Simulation summary

formula	space group	case	theory	outward relaxation of surface H atoms relative to the slab center [angstrom]
C5H9CdClN2S3	P-1	(-111) surface, ending in 3 H over H	r2SCAN+rVV10	0.00